[r²SCAN+D3(BJ)] ordered Sc0.2In0.8N (space group Cm, no. 8), Si at the In position (site 4 of 4), 1 in 12: substitutional energy = -2.07 eV
[DFT-PBEsol] Ir2Rh (space group P-3m1), (0001) surface, 6.6 Å film: surface formation energy = 2.64 J/m^2
[DFT (r2SCAN)] Al6AsSb5 (space group Pmm2), Mg substituting for Al (site 2 of 4), 1 in 24: lattice parameter a = 4.301 Å, b-axis lattice constant = 13.01 Å, lattice parameter c = 6.092 Å, doped-site bond distance d_avg, averaged over the 4 nearest neighbours = 2.755 Å, per-atom volume change ΔV/V_0 = 0.480 %
[HSE12] ZrNi5As (space group P4/mmm), neutral As vacancy, 28-atom cell: near-Fermi-level density of states (DOS, window half-width ≈ 0.4 eV) = 0.161 states/eV per atom
[DFT-PBEsol] CoCu3Se4 (space group P-43m, no. 215): V/N = 20.1 Å³ per atom
[MS0] As2Ca2Ra (space group P-3m1, no. 164), (11-20)-oriented surface, 4.9 Å film (remark: doubtful: it includes the strain energy of another functional's geometry): surface formation energy = 0.63 J/m^2
[r²SCAN+SOC] LaMgSn (space group Fmmm, no. 69): V/N = 29.0 Å³ per atom
[hybrid DFT (HSE06)] TeZn (space group Pmmn, no. 59), (010)-oriented surface, 6.6 Å film: calculated band-gap energy = 2.43 eV; vs lab value: bulk TeZn (phase not stated): band gap = 2.25 eV (direct, mainly room-temperature values)
[HSE12s] Bi2Ga2Sn (space group I4/mmm, no. 139), Sb at the Bi position, 1 in 10: near-Fermi-level density of states (DOS, window half-width ≈ 0.4 eV) = 0.470 states/eV per atom
[DFT (LDA)] AuNb4 (space group C2/m, no. 12), (100)-oriented surface, 6.7 Å film (remark: doubtful: it includes the strain energy of another functional's geometry): surface formation energy = 3.55 J/m^2
[hybrid DFT (HSE06)] orthorhombic BeN2Si (space group Pna21, no. 33), Zn at the Si position, 1 in 8: calculated largest energy gap near the Fermi level = 5.011 eV, calculated ε(lowest unoccupied) − ε(highest occupied) = 0.895 eV, total spin magnetic moment of the cell = 2 μB, maximum local spin moment = 0.430 μB
[hybrid DFT (HSE06)] Mo4Zr (space group I4/m, no. 87), (100)-oriented surface, 10.7 Å film: calculated band-gap energy = 0.00 eV
[rVV10] ordered WS1.5Se0.5 (space group P1, no. 1), Te at the S position (site 2 of 3), 1 in 18: substitutional energy = 1.54 eV
[DFT (r2SCAN)] Al4Li3Mg (space group P-4m2, no. 115), Cd at the Li position (14-fold site), 1 in 12: near-Fermi-level density of states (DOS, window half-width ≈ 0.4 eV) = 0.309 states/eV per atom
[M05] AlInTe4Zn (space group I-4, no. 82), Pb at the In position, 1 in 8 (remark: doubtful): calculated largest energy gap near the Fermi level = 1.135 eV, calculated ε(lowest unoccupied) − ε(highest occupied) = 1.135 eV, total spin magnetic moment of the cell = 1 μB
[r²SCAN-L] Cr8GaTa3 (space group P3m1, no. 156), neutral Ta vacancy (next to 12 Cr, 3 Ga and 1 Ta), 36-atom cell: near-Fermi-level density of states (DOS, window half-width ≈ 0.4 eV) = 0.952 states/eV per atom